{"compound": "TiBr4* → TiBr3* + Br* on Si-terminated C54-TiSi2(111) with preadsorbed CH3 at 8.8 nm⁻²", "system": "slab area 1.36 × 10⁻¹⁴ cm² per cell", "method": "rev-vdW-DF2", "remark": "the surface itself rearranges; the layer rearranges into a higher form than its reference, and a lower one may exist; may include a further rebuilding of the surface", "Ti-Br separation at the saddle point for the dissociating bond [angstrom]": 3.31, "imaginary frequency of the transition state (magnitude, rigid slab) [cm⁻¹]": 17, "net Bader charge of the adsorbate at the transition state [e]": -0.47, "ZPVE correction to the forward barrier height [eV]": -0.01}